Simulation summary

According to DFT-PBEsol, tetragonal Hf$_{2}$ZrSiO$_{8}$ [I$\bar{4}$m2, No. 119] (+0.75% biaxial strain in the (001) plane) has a conduction-band effective mass of 0.58 mₑ.
At the GLLB-SC level, trigonal ScGe$_{2}$SbS$_{5}$ [P3m1, No. 156] shows a reciprocal of the direction-averaged inverse hole effective mass of 0.671 mₑ.